First-principles data

Compound, Symmetry, Case, Functional, Remark, Result
tetragonal SnNiZr4, P4/mcc, "Pb(Sn) center, sublattice concentration 1/4", mBEEF, -, average DOS within approximately ±0.4 eV of the Fermi level 1.167 states/eV per atom
trigonal Au2Ni7, P-31m, -, HSE, -, average DOS within approximately ±0.4 eV of the Fermi level 0.296 states/eV per atom; spin polarisation of the electronic states near the Fermi level -41.08 %; maximum atom-resolved spin moment 0.961 Bohr magnetons
trigonal Al2GaN2P, P3m1, "neutral V(N) center (next to 1 Al and 3 Ga), 24-atom supercell", r²SCAN, -, average DOS within approximately ±0.4 eV of the Fermi level 0.153 states/eV per atom
hexagonal GaBa, P6_3/mmc, "neutral V(Ga) center, 24-atom supercell", optB88-vdW, doubtful, average DOS within approximately ±0.4 eV of the Fermi level 0.819 states/eV per atom
tetragonal Al3CuNi3Pt, P4mm, "Ag(Pt) center, sublattice concentration 1/4", GGA-PBEsol, -, average DOS within approximately ±0.4 eV of the Fermi level 0.417 states/eV per atom
rock salt americium monophosphide, -, "neutral P(Am) center, 32-atom supercell", GGA-PBEsol, -, average DOS within approximately ±0.4 eV of the Fermi level 1.842 states/eV per atom; spin polarisation of the electronic states near the Fermi level 96.23 %; total magnetic moment per cell 89.95 Bohr magnetons; maximum atom-resolved spin moment 5.774 Bohr magnetons
tetragonal V7Ge, I4/mmm, "neutral v(Ge) center, 32-atom supercell", r²SCAN, -, average DOS within approximately ±0.4 eV of the Fermi level 1.227 states/eV per atom
hexagonal ZrY2Mg6, P6/mmm, "neutral V(Mg) center, 27-atom supercell", HISS, -, average DOS within approximately ±0.4 eV of the Fermi level 0.680 states/eV per atom
orthorhombic copper germanium selenide, -, -, rev-vdW-DF2, -, average DOS within approximately ±0.4 eV of the Fermi level 0.209 states/eV per atom
tetragonal Cr5CuSe8, I-4m2, "Co(Cr) center (4-fold site), sublattice concentration 1/10", HISS, -, average DOS within approximately ±0.4 eV of the Fermi level 0.172 states/eV per atom; spin polarisation of the electronic states near the Fermi level 70.44 %; total magnetic moment per cell 29 Bohr magnetons; maximum atom-resolved spin moment 3.533 Bohr magnetons
Sn4GeSi7, P1, -, HSE, "doubtful: the average over energy may be far from the value at the Fermi level itself, and can even change the other way", average DOS within approximately ±0.4 eV of the Fermi level 0.028 states/eV per atom
CaPt4Al6, P-6m2, "Ge substituting for Al (5-fold site), 1 in 18", r2SCAN+SOC, -, average DOS within approximately ±0.4 eV of the Fermi level 0.341 states/eV per atom
monoclinic SnNi2Sr2Ge3, Cm, -, HSE, -, average DOS within approximately ±0.4 eV of the Fermi level 0.370 states/eV per atom
Au3Zn13, Amm2, -, LDA, -, average DOS within approximately ±0.4 eV of the Fermi level 0.304 states/eV per atom
rhombohedral Sn2In2AuSb, R-3m, "neutral Sn(i) center, 24-atom supercell", LDA, "doubtful: the cells may differ in a second way, such as a distortion that only some of them made, so their differences needn't come from the stated change", average DOS within approximately ±0.4 eV of the Fermi level 0.425 states/eV per atom
rhombohedral NbTi4CN4, R3m, -, HISS, -, average DOS within approximately ±0.4 eV of the Fermi level 0.286 states/eV per atom